Simulation summary

Q: What does HSE03 give for a sheet of Hf2Se3S (remark: doubtful: it includes the strain energy of another functional's geometry)?
A: The enthalpy of mixing from the two-dimensional end members HfS₂ and HfSe₂ of the same structure type is 0.880 meV per atom.